DFT results

compound, case, functional, remark, lower limit of the log10 uptake rate ratio (H-terminated Si/SiO2) at 150 °C, lower limit of the log10 uptake rate ratio (H-terminated Si/SiO2) at 250 °C, lower limit of the log10 uptake rate ratio (H-terminated Si/SiO2) at 350 °C, high end of the range of log10(rate of uptake on Si with H termination / rate on SiO2) at 150 °C, high end of the range of log10(rate of uptake on Si with H termination / rate on SiO2) at 250 °C, high end of the range of log10(rate of uptake on Si with H termination / rate on SiO2) at 350 °C
"2×1 reconstruction of Si(100) saturated with one H per dimer atom, compared against amorphous SiO2 carrying 4.1 OH per nm²", "initial uptake of HfCl4 after the inhibitor trimethoxy(propyl)silane (100 Pa; a layer with a one-molecule gap in each cell wherever it stays), P_prec = 10 Pa", transition-state theory on ωB97M-V//r²SCAN+rVV10 (no better than guessing on published processes), "r2SCAN+rVV10 missed its lab check on sticking probabilities; first steps on ideal surfaces, not a film's selectivity; one patch of a glass that a learned potential made; the limits are for a further step that takes 1 s or no time; the slab has a lower form; this approach missed its lab check on selectivity", -20.3, -17.3, -15.1, -13.4, -11.7, -10.5